{"compound": "HfZrNbGeO8", "space_group": "Pm", "method": "DFT-PBEsol", "remark": "doubtful: the cell and its end members may not have kept one structure", "energy of mixing from HfZrNb2O8 and HfZrGe2O8 in the Pm structure [meV/atom]": 21.10}